Simulation summary

Calculations on PtWZrS₆ (space group #156) with rVV10 yield a mean density of states in a window of roughly ±0.2 eV centred on EF of 0.227 states/eV per atom, a VRH shear modulus G of 30.15 GPa, a Hill-averaged Young's modulus of 74.38 GPa, a second-order elastic constant C11 of 150.2 GPa, a second-order elastic constant C12 of 36.26 GPa and a second-order elastic constant C13 of 18.37 GPa.
Calculations on AlMo (space group #123) with r²SCAN yield a volume per atom of 15.2 Å^3/atom.
Calculations on ScNa₂O₆I (space group #148) with MACE-MPA-0 (machine-learned potential) yield a second-order elastic constant C44 of 42.34 GPa, a Poisson's ratio (Hill) of 0.267, a longitudinal wave speed cL in a polycrystal of 6.372 km s⁻¹, a transverse acoustic velocity vT in polycrystalline form of 3.591 km s⁻¹ and a Debye temperature from elastic constants of 516.9 K.
With GGA-PBEsol, we obtain for HgCdTe₂ (space group #115) (3 + 3 superlattice) a lattice thermal conductivity (κxx + κyy + κzz)/3 at 300 K of 1.595 W/m·K, a lattice thermal conductivity κ⊥ (normal to c) at 300 K of 1.712 W/m·K and a κl,avg (300 K, no isotope scattering) of 1.604 W/m·K.